First-principles data

Hf$_{3}$BN$_{5}$ in No. 167; r2SCAN; enthalpy of formation -1.6 eV/atom
Cs3Ba2SrBi3 in Amm2; r2SCAN+rVV10; enthalpy of formation -0.8 eV/atom
Sr$_{4}$Ni$_{3}$C$_{5}$ in No. 12, spin polarisation off; r2SCAN; enthalpy of formation -0.2 eV/atom
Sc3AlCrN5 in R3m; r2SCAN; enthalpy of formation -1.7 eV/atom
CsAuBr3 in I4/mcm; r2SCAN+rVV10; enthalpy of formation -1.0 eV/atom
ZrTiMn$_{2}$Ge$_{2}$ in No. 26; r2SCAN; enthalpy of formation -0.6 eV/atom
CrSn$_{3}$P$_{4}$ in No. 4; r2SCAN+rVV10; enthalpy of formation -0.1 eV/atom
DyZr$_{3}$N$_{2}$ in No. 14; r2SCAN; enthalpy of formation -1.3 eV/atom
Sc$_{2}$CS in No. 166; r2SCAN; enthalpy of formation -1.5 eV/atom
Bi$_{2}$SiS$_{5}$ in No. 14; HSE06+D3; enthalpy of formation -0.5 eV/atom
Zn2ScNbN4 in Pm; r2SCAN; enthalpy of formation -1.0 eV/atom
GeV2S7 in P-1; r2SCAN+rVV10; enthalpy of formation -0.6 eV/atom
Ti$_{2}$CN in No. 166; r2SCAN; enthalpy of formation -1.5 eV/atom
TcAlC$_{2}$ in No. 194; r2SCAN; enthalpy of formation 0.1 eV/atom
SnIrTeSe$_{6}$ in No. 10; r2SCAN+rVV10; enthalpy of formation -0.3 eV/atom
BiIn$_{3}$Te$_{6}$ in No. 62; r2SCAN+rVV10; enthalpy of formation -0.3 eV/atom